Simulation summary

| compound | case | method | remark | ²⁷Al isotropic hyperfine coupling constant [MHz] | b(²⁷Al) = (A_∥ − A_iso)/2 [MHz] |
|---|---|---|---|---|---|
| wurtzite AlN | Ge substitutional on Al complexed with an O substitutional on N, charge -1, spin 1/2, about C1 symmetry, nucleus: Al with 4 N at 1.85 to 1.90 Å, 3.14 Å from the atom with the most spin | PBEsol on HSE06 geometries | this charge is never the stable one; the isotropic part lacks core polarization | 19.4 | 0.82 |